alpha-quartz SiO2 (P3221), gallium–germanium defect pair (GaSi–GeSi), charge 0, spin 1/2, about C1 symmetry by r2SCAN on HSE06 geometries (remark: HSE06, which gave the structure, may spread the hole too far) → N↑ − N↓ summed over all Ga atoms -0.01 electrons, N↑ − N↓ summed over all Ge atoms -0.01 electrons, N↑ − N↓ summed over all O atoms 1.02 electrons, N↑ − N↓ summed over all Si atoms 0.00 electrons
(benzene)(1,3-cyclohexadiene)ruthenium adsorbed on bare RuAl(110), coverage 1.00 per nm², intact by rev-vdW-DF2 (remark: partly dissociated, with a bond stretched by over 18%; at best metastable, as a reacted form is lower in r2SCAN+rVV10) → shortest Ru(ads)–Ru(surf) bond 2.38 angstrom
elementary step Mo(C6H6)2* → Mo(C6H6)* + C6H6* over Mo(321) in the presence of 10.8 preadsorbed NH species per nm², 1.67 nm² cell by r2SCAN+rVV10//rev-vdW-DF2 (remark: the same calculation in rev-vdW-DF2 missed its lab check on clean surfaces' barriers; an adsorbed state may be short-lived; it may split as it lands; a lower path may have been missed) → ETS − EIS, with the adsorbed reactant as initial state 1.15 eV
fluorinated monoclinic HfO2(001) surface with 7.6 bridging F atoms per nm², surface Hf atom (bonded to 4 O and 2 F, and to Cl of the adsorbate; 0.9 Å below the adsorbate-free surface's top heavy atom) beside reacted HCl (split into Cl (on Hf) and H (on O)), coverage 0.95 per nm² by r2SCAN+rVV10 (remark: one of several forms of this termination; the surface is metastable, as it has a lower form; other products may be lower) → minimum bond distance r_min(Hf–O) 2.03 angstrom, d_max(Hf–O) 2.30 angstrom, minimum bond distance r_min(Hf–F) 2.08 angstrom, d_max(Hf–F) 2.10 angstrom, surface–adsorbate Hf–Cl bond length 2.44 angstrom
non-crystalline InGaZnO4 formed by cooling at 3 kelvin per picosecond, Zn atom (bonded to 5 O; 2.98 Å from the defect) at interstitial H (charge +1; as a hydroxyl; nearest metals In at 2.6 Å, In at 2.6 Å, In at 2.6 Å, Zn at 2.7 Å and Zn at 3.0 Å) by LAK on r2SCAN geometries (remark: such values missed their lab check; a learned potential made the glass) → nuclear quadrupole coupling constant C_Q of ⁶⁷Zn 11.9 MHz
precursor complex in the gas-phase ligand metathesis of VOCl3 with AlH(CH3)2 giving VH(O)Cl2 and Al(CH3)2Cl, singlet by ωB97M-V//ωB97X-D3(BJ) (remark: not checked against measurements) → enthalpy minus the summed enthalpies of the isolated reactants, all at 298 K -74.7 kJ mol⁻¹
vapor-phase ligand metathesis of TaHBr4 with SiH4 giving TaH2Br3 and SiH3Br by ωB97M-V//ωB97X-D3(BJ) → κ_Eckart (highest TS, 100 °C) 1, κ_Eckart (highest TS, 200 °C) 1, κ_Eckart (highest TS, 300 °C) 1, κ_Eckart (highest TS, 400 °C) 1
free-standing Hf0.5Zr0.5O2 slab (parent phase: antipolar orthorhombic Pbca, orientation: (001), cation layers: 6), indexed on a 10.0 × 5.2 × 5.1 Å cell, Hf and Zr in alternate planes, bare, doped with 2 N for O and 1 O vacancy per 53 Å² cell, dopants in the middle layers by one-shot HSE06 on r2SCAN+rVV10 orbitals and geometries (remark: not checked against measurements; the doped film is only metastable; includes a lasting rearrangement of the host; the k-mesh can miss a band edge) → ionization potential (IP) at the face with the higher vacuum level 7.71 eV, ionization potential (IP) at the face with the lower vacuum level 7.23 eV, electron affinity χ on the side with the higher vacuum level 3.18 eV, electron affinity of the surface with the lower vacuum level 2.70 eV, computed band-gap energy (counting any surface states) 4.5 eV
otherwise H-covered InN(0001)-2×2 with N adatoms, reaction Cl* → Cl(g) (desorption of a radical) at a surface In atom, 1.30 nm² cell by r2SCAN+rVV10 (remark: not checked against measurements) → energy of desorption 4.05 eV
wurtzite ZnO (P63mc), boron-on-oxygen substitution (BO), charge +3, B relaxed off the site, like an interstitial beside a vacancy by PBEsol (remark: from a small supercell, whose images affect the defect strongly; the force constants are rough) → on-site force constant of B along the softest direction 11.2 eV/Å², intermediate principal value of the onsite force-constant tensor Φii of the boron atom 34.7 eV/Å², B self-force constant along the stiffest principal axis 45.8 eV/Å²
α-Al2O3 (R-3c), chlorine–yttrium defect pair (ClO–YAl), charge 0, spin 1/2, about C1 symmetry by HSE06 (remark: this charge is never the stable one) → N↑ − N↓ summed over all Al atoms 0.11 electrons, N↑ − N↓ summed over all Cl atoms 0.09 electrons, N↑ − N↓ summed over all O atoms 0.31 electrons, N↑ − N↓ summed over all Y atoms 0.49 electrons
4H-SiC (P63mc), chlorine–phosphorus defect pair (ClC–PSi), 4H polytype, charge 0, Cs symmetry, local vibrational mode: the 2nd highest of 3, mostly of atoms other than the defect's P, in a phonon gap by PBEsol at r2SCAN's lattice (remark: its lab check passed, but had no case like this) → wave number within the harmonic approximation 660 1/cm
Re (P63/mmc), C at a vacancy trap site by r²SCAN (remark: not checked against measurements) → log10 of the vacancy concentration per host atom required to trap 50% of the C at 100 °C -8.4, log10 of the vacancy concentration per host atom required to trap 50% of the C at 400 °C -5.1, log10 of the vacancy concentration per host atom required to trap 50% of the C at 800 °C -3.6
reaction Co(tmeda)Cl2* → Co(tmeda)Cl* + Cl* on Co/Si-terminated CoSi(100) precovered with 5.1 CH3 per nm², 1.56 nm² cell, tmeda: tetramethylethylenediamine by RPBE//rev-vdW-DF2 (remark: the barrier may be too high, as the path starts above the reactants' lowest state) → apparent activation energy relative to the gas-phase reactant 1.54 eV
periodic (001) heterostructure of alternating SrTiO3 and LaScO3 perovskite layers, 1 and 1 cation planes in turn, stress-free, space group Pc, pseudocubic axes a ≤ b by r2SCAN+rVV10 (remark: this method missed its lab check; the cell is polar, so this may be a frozen ferroelectric's response; omits the quantum motion that keeps real SrTiO3 non-polar) → soft TO mode frequency for E ∥ a 137 1/cm, b-axis soft-mode frequency 137 1/cm, frequency of the soft mode polarized along c 60 1/cm, fraction of the a-axis ionic permittivity due to the soft mode 0.10, soft-mode fraction of the ionic dielectric constant along b 0.10, proportion of the ionic dielectric response along c arising from the soft phonon 0.11
amorphous In-Zn mixed oxide with a molar In-to-Zn ratio of 1:2, 11 O atoms (those within 4 Å of the defect) at an O vacancy (charge 0; the missing O was bonded to 2 In and 2 Zn; nearest metals Zn at 1.5 Å, Zn at 1.6 Å, In at 2.3 Å, In at 2.6 Å and Zn at 2.9 Å) by r²SCAN (remark: not checked against measurements; a learned potential made the glass) → initial-state contribution to the mean oxygen 1s binding-energy shift from the same atoms in the absence of the defect 0.04 eV